When an intermediate of the gas-phase ligand exchange MoCp(CO)2(NO) + AlCl3 → MoCl(CO)2(NO) + AlCpCl2 (singlet spin state, old bonds retained alongside the new) is calculated with ωB97X-D3(BJ), the Al-C bond distance (bond that forms during the reaction) is 1.99 Å and the Mayer bond order (MBO) of the Al–C bond created during the reaction is 1.05.

When the entrance-channel complex of the gas-phase AlH(CH₃)₂ + Al(C₂H₅)₃ → AlH(C₂H₅)(CH₃) + Al(C₂H₅)₂(CH₃) exchange reaction (2S+1 = 1) is calculated with ωB97X-D3(BJ), the Al-C distance (shorter bond that the reaction breaks) is 1.95 Å, the Al-C Mayer bond order (shorter bond that the reaction breaks) is 1.15, the Al-C distance (longer bond that the reaction breaks) is 2.14 Å, the Al-C Mayer bond order (longer bond that the reaction breaks) is 0.57, the Al-C distance, shorter of the reaction's new bonds is 2.16 Å and the bond order from Mayer analysis of the shorter Al–C bond formed on going from reactants to products is 0.53.

When gaseous AlH(CH3)I is calculated with PBE0-D3(BJ), the center-to-ligand Al-C distance is 1.939 Å, the center-to-ligand Al-H distance is 1.579 Å, the center-to-ligand Al-I distance is 2.484 Å, the partial charge on the central Al from intrinsic atomic orbitals is 0.81 e and the Bader charge on the central Al is 2.22 e.

When gaseous Al(vinyl) (name: vinylaluminium) is calculated with ωB97X-D3(BJ), the Al(center)–C(ligand) distance is 1.979 Å.

When gaseous AlMe2(OPh) (name: dimethyl(phenoxo)aluminium) is calculated with ωB97X-D3(BJ), the Al(center)–C(ligand) distance is 1.944 Å, the distance between Al and O is 1.716 Å, the carbon–aluminum–carbon angle is 126 degrees, the minimum C-Al-O angle is 115 degrees and the maximum C–Al–O valence angle is 119 degrees.

We ran ωB97X-D3(BJ) on the reactant complex of the gas-phase ligand exchange Ru(C2H5)Cp(CO)2 + Al(CH3)2Cl → RuCpCl(CO)2 + Al(C2H5)(CH3)2 (singlet) and found that its Al-C bond distance (bond that forms during the reaction) is 4.39 Å and its Mayer bond order (MBO) of the Al–C bond created during the reaction is 0.00.

We ran ωB97X-D3(BJ) on gaseous AlMe2(StBu)⁺ (doublet, cation of: (tert-butanethiolato)dimethylaluminium) and found that its Al(center)–C(ligand) distance is 1.924 Å, its distance between Al and S is 2.355 Å, its carbon–aluminum–carbon angle is 139 degrees and its C–Al–S angle is 110 degrees.

When the reactant complex of the gas-phase reaction Al(CH3CH(CH3)O)(CH3)2 + SiH(NH2)3 → AlH(CH3CH(CH3)O)(CH3) + Si(CH3)(NH2)3 (singlet; second reactant: a molecular model of a hydride on nitride; surface modeled: silicon nitride) is calculated with ωB97X-D3(BJ), the length of the Al–C bond that is cleaved in the reaction is 1.97 Å, the Mayer bond order of the reaction's scissile Al–C bond is 1.11, the length of the Si–H bond that is cleaved in the reaction is 1.48 Å, the Mayer bond order of the reaction's scissile Si–H bond is 0.97, the Al-H bond distance (bond that forms during the reaction) is 3.27 Å and the Mayer bond order (MBO) of the Al–H bond created during the reaction is 0.00.